gas-phase ion-pair formation e⁻ + BMe2(NCO) → BMe2⁺ + NCO⁻ + e⁻
functional: PBE0-D3(BJ)//ωB97X-D3(BJ)
remark: not checked against measurements
0 K thermochemical limit for the reaction: 8.45 eV

gas-phase EI fragmentation pathway NCO + e⁻ → CO + N⁺ + 2e⁻, parent molecule: the neutral radical of the isocyanato ligand
functional: CCSD(T)//ωB97X-D3(BJ)
remark: not checked against measurements
0 K thermochemical limit for the reaction: 16.74 eV

Cu(OH)⁻ formation through loss of neutral OH in DEA to gaseous Cu(OH)₂
functional: r2SCAN-D4//ωB97X-D3(BJ)
remark: not checked against measurements; the double hybrid and the other functionals disagree
0 K thermochemical limit for the reaction: 2.28 eV

reaction SFCl(g) + e⁻ → SCl⁺(g) + F⁻(g) + e⁻
functional: ωB97M-V//ωB97X-D3(BJ)
remark: not checked against measurements
0 K thermochemical limit for the reaction: 9.84 eV

the gas-phase dissociative electron attachment e⁻ + GeF4(PMe3) → GeF3(PMe3) + F⁻
functional: PBE0-D3(BJ)//ωB97X-D3(BJ)
remark: not checked against measurements
0 K thermochemical limit for the reaction: 1.81 eV

gas-phase dissociative ionization e⁻ + Zr(OMe)4(NH3) → Zr(OMe)3(NH3)⁺ + OCH3 + 2 e⁻
functional: PBE0-D3(BJ)//ωB97X-D3(BJ)
remark: not checked against measurements
0 K thermochemical limit for the reaction: 8.91 eV

gas-phase dissociative ionization e⁻ + In(vinyl) → In⁺ + C2H3 + 2 e⁻
functional: ωB97M-V//ωB97X-D3(BJ)
remark: not checked against measurements
0 K thermochemical limit for the reaction: 8.34 eV

electron-induced ion-pair dissociation of gaseous NiCl₂(C₂H₄) into C₂H₄⁺ and NiCl₂⁻
functional: B2GP-PLYP-D3(BJ)//ωB97X-D3(BJ)
remark: not checked against measurements
0 K thermochemical limit for the reaction: 7.46 eV

reaction GaH(NH₂)(g) + e⁻ → Ga(NH₂)⁺(g) + H⁻(g) + e⁻
functional: PBE0-D3(BJ)//ωB97X-D3(BJ)
remark: not checked against measurements
0 K thermochemical limit for the reaction: 9.16 eV

electron-induced ion-pair dissociation of gaseous MnH(CO)₄ into CO⁺ and MnH(CO)₃⁻
functional: ωB97M-V//ωB97X-D3(BJ)
remark: not checked against measurements; the double hybrid and the other functionals disagree; spin-contaminated
0 K thermochemical limit for the reaction: 14.09 eV

gas-phase electron–SiOF(OH) collision process yielding the SiF(OH)⁺ fragment ion, a neutral O atom and 2 free electrons
functional: r2SCAN-D4//ωB97X-D3(BJ)
remark: not checked against measurements
0 K thermochemical limit for the reaction: 15.22 eV

electron-induced ion-pair dissociation of gaseous GaF₃(CO) into CO⁺ and GaF₃⁻
functional: r2SCAN-D4//ωB97X-D3(BJ)
remark: not checked against measurements
0 K thermochemical limit for the reaction: 12.44 eV

gas-phase dissociative ionization e⁻ + ZrCl2(NEtMe) → ZrCl2⁺ + NEtMe + 2 e⁻
functional: PBE0-D3(BJ)//ωB97X-D3(BJ)
remark: not checked against measurements
0 K thermochemical limit for the reaction: 11.22 eV

gas-phase EI fragmentation pathway RuOF₃ + e⁻ → RuOF₂ + F⁺ + 2e⁻
functional: B2GP-PLYP-D3(BJ)//ωB97X-D3(BJ)
remark: not checked against measurements
0 K thermochemical limit for the reaction: 20.30 eV

the gas-phase dissociative ionization e⁻ + InEt3 → InEt2 + C2H5⁺ + 2 e⁻
functional: ωB97M-V//ωB97X-D3(BJ)
remark: not checked against measurements
0 K thermochemical limit for the reaction: 10.46 eV

gas-phase RuCl₂⁺ production via e⁻ + RuCl₂(OH) → RuCl₂⁺ + OH + 2e⁻
functional: r2SCAN-D4//ωB97X-D3(BJ)
remark: not checked against measurements; a ground state's spin is unsure
0 K thermochemical limit for the reaction: 12.19 eV

gas-phase dissociative ionization e⁻ + As(NMe2) → As⁺ + NMe2 + 2 e⁻
functional: CCSD(T)//ωB97X-D3(BJ)
remark: not checked against measurements; a ground state's spin is unsure; an atom's spin-orbit lowering may be too small
0 K thermochemical limit for the reaction: 11.90 eV

e + AlCl₃(pyridine) → AlCl₃⁻ + pyridine (dissociative attachment, gas phase), py: pyridine
functional: r2SCAN-D4//ωB97X-D3(BJ)
remark: not checked against measurements
0 K thermochemical limit for the reaction: 0.30 eV

gas-phase dissociative electron attachment e⁻ + ZrMeCl2 → ZrCl2⁻ + CH3
functional: B2GP-PLYP-D3(BJ)//ωB97X-D3(BJ)
remark: not checked against measurements
0 K thermochemical limit for the reaction: 1.65 eV

gas-phase dissociative ionization e⁻ + HfCl2(OMe) → HfCl2⁺ + OCH3 + 2 e⁻
functional: ωB97M-V//ωB97X-D3(BJ)
remark: not checked against measurements
0 K thermochemical limit for the reaction: 12.74 eV

gas-phase dissociative ionization e⁻ + InMe(NEtMe) → InMe⁺ + NEtMe + 2 e⁻
functional: ωB97M-V//ωB97X-D3(BJ)
remark: not checked against measurements
0 K thermochemical limit for the reaction: 8.43 eV

gas-phase electron–GeH₄ collision process yielding the GeH₃⁺ fragment ion, a neutral H atom and 2 free electrons
functional: B2GP-PLYP-D3(BJ)//ωB97X-D3(BJ)
remark: not checked against measurements
0 K thermochemical limit for the reaction: 11.42 eV

electron-impact ion-pair formation from gas-phase Sc(OH) giving Sc⁺ + OH⁻
functional: r2SCAN-D4//ωB97X-D3(BJ)
remark: not checked against measurements; an electronic state is unsure
0 K thermochemical limit for the reaction: 9.64 eV

electron-induced cleavage of a free CF₃CF₂CH₃ molecule into neutral CH₃CF₂, the CF₃⁺ fragment ion and 2 outgoing electrons, parent molecule: 1,1,1,2,2-pentafluoropropane
functional: CCSD(T)//ωB97X-D3(BJ)
0 K thermochemical limit for the reaction: 13.19 eV

I-loss channel forming PO₂⁻ in DEA to gaseous PO₂I
functional: PBE0-D3(BJ)//ωB97X-D3(BJ)
remark: not checked against measurements
0 K thermochemical limit for the reaction: -0.99 eV

gas-phase dissociative ionization e⁻ + GeCl2(NMe2) → GeCl(NMe2)⁺ + Cl + 2 e⁻
functional: ωB97M-V//ωB97X-D3(BJ)
remark: not checked against measurements
0 K thermochemical limit for the reaction: 10.27 eV

electron-induced fragmentation of a free Fe(PF₃) molecule into a singly charged iron cation, neutral PF₃ and 2 outgoing electrons
functional: PBE0-D3(BJ)//ωB97X-D3(BJ)
remark: not checked against measurements; a ground state's spin is unsure
0 K thermochemical limit for the reaction: 7.94 eV

the gas-phase dissociative ionization e⁻ + FeBr(CO)4 → FeBr(CO)3 + CO⁺ + 2 e⁻
functional: ωB97M-V//ωB97X-D3(BJ)
remark: not checked against measurements; a ground state's spin is unsure
0 K thermochemical limit for the reaction: 15.11 eV

the gas-phase dissociative electron attachment e⁻ + MgCpBr → MgCp⁻ + Br
functional: PBE0-D3(BJ)//ωB97X-D3(BJ)
remark: not checked against measurements
0 K thermochemical limit for the reaction: 3.29 eV

gas-phase dissociative ionization e⁻ + Ga(OMe)3 → Ga(OMe)2⁺ + OCH3 + 2 e⁻
functional: ωB97M-V//ωB97X-D3(BJ)
remark: not checked against measurements
0 K thermochemical limit for the reaction: 11.04 eV

gas-phase dissociative ionization e⁻ + MoCp(OMe)2 → MoCp(OMe)⁺ + OCH3 + 2 e⁻
functional: PBE0-D3(BJ)//ωB97X-D3(BJ)
remark: not checked against measurements
0 K thermochemical limit for the reaction: 8.93 eV

dissociative electron attachment to gas-phase AlCl₂(NSi₂H₆) forming NSi₂H₆⁻ and AlCl₂
functional: CCSD(T)//ωB97X-D3(BJ)
remark: not checked against measurements
0 K thermochemical limit for the reaction: 1.85 eV